Calculations on Sn3CSi6 (space group Cm) with hybrid DFT (HSE06) yield a calculated band gap E_g of 0.43 eV.
With mBEEF, we obtain for GaNi₄Ge₃ (space group Im3̄m, #229) a DOS within ~0.2 eV of E_F of 0.366 states/eV per atom.
Calculations on HfMgN₂ (space group I4̄2d, #122) with LAK (remark: doubtful: it includes the strain energy of another functional's geometry) yield a ΔE_f of -1.54 eV per atom.
Calculations on Mn₃Nb₂Ge (space group R3̄m, #166) with BLYP yield a DOS within ~0.2 eV of E_F of 1.025 states/eV per atom, a spin polarisation in the vicinity of the Fermi level of 54.01 % and a largest atomic spin magnetic moment of 1.288 μB.